crystal	space group	theory	result
Sr3Cu2Ga9	Immm	r²SCAN	plasma frequency 3.64 eV; rms Fermi velocity 6.23 ×10⁵ m/s; resistivity times mean free path 24.7 ×10⁻¹⁶ Ω m²; lowest plasma frequency 2.93 eV; highest plasma frequency 4.10 eV; resistivity times mean free path along best axis 20.1 ×10⁻¹⁶ Ω m²
thallium ytterbium indium telluride TlYbInTe3	Cmcm, orthorhombic	r²SCAN+rVV10	mean Bader basin volume (Tl) 31.8 Å³; mean Bader basin volume (Yb) 17.8 Å³; mean Bader basin volume (In) 22.2 Å³; mean Bader basin volume (Te) 42.9 Å³
Cs3Nd2TbTe6	C2/m	r²SCAN+rVV10 shifted to the HSE06 gap	refractive index at 589 nm (perpendicular to the ab plane) 2.63; refractive index at 589 nm (along b) 2.88; refractive index at 589 nm (along a) 2.88
cesium lanthanum magnesium selenide CsLaMgSe3	Cmcm, orthorhombic	r²SCAN+rVV10	mean Bader basin volume (Cs) 40.0 Å³; mean Bader basin volume (La) 22.1 Å³; mean Bader basin volume (Mg) 6.6 Å³; mean Bader basin volume (Se) 44.1 Å³
sodium lithium plutonium oxide NaLiPuO3	P21/m, monoclinic	r²SCAN	volume 13 Å³ per atom
strontium bismuth antimonide Sr2BiSb2	Immm, orthorhombic	r²SCAN+rVV10	states at the Fermi level 0.42 per eV per atom
niobium cobalt silicide NbCoSi	Pnma, orthorhombic	r²SCAN	absorption of a small sphere in water (400 to 700 nm) 12 μm²/μm³; absorption of a small sphere in water (700 to 1350 nm) 3.4 μm²/μm³
LaGeSbO6	P312, trigonal	r²SCAN	quadrupole coupling size (Ge) 4.20 MHz; highest NQR line (Ge) 0.700 MHz; field gradient Vzz (Sb) 3.76 ×10²¹ V/m²; field gradient's asymmetry (Sb) 0.00; quadrupole coupling size (Sb) 49.4 MHz; highest NQR line (Sb) 14.8 MHz